{"compound": "YLiSe2", "space_group": "R-3m", "method": "PBEsol", "density [g cm⁻³]": 4.739, "average nearest-neighbor distance ⟨dNN⟩ [Å]": 2.802, "cell parameter a [Å]": 4.011, "cell length c [Å]": 19.15, "mean Y-site bond distance (CN = 6) [Å]": 2.832}
{"compound": "PdNa2GeO4", "space_group": "P-3m1", "method": "PBEsol", "density [g cm⁻³]": 4.347, "average nearest-neighbor distance ⟨dNN⟩ [Å]": 2.092, "cell parameter a [Å]": 3.161, "cell length c [Å]": 12.76, "mean Pd-site bond distance (CN = 6) [Å]": 2.076}